Compound & System & Theory & Remark & Adsorption energy before reaction (negative if bound) [eV] & Reaction energy referenced to the separated reactants [eV] \\
\hline
mono-H-terminated Si(100)-(2×1) (one H bonded to each dimer atom) & etch step (*Ge)2(*SiH)SiF + HF(g) → (*Ge)(*SiH)SiF2 + *GeH (HF breaking the Si-Ge back bond; Ge in place of two of the site's Si neighbours), 1.18 nm² cell & RPBE//r2SCAN+rVV10 & not checked against measurements & -0.07 & -0.24 \\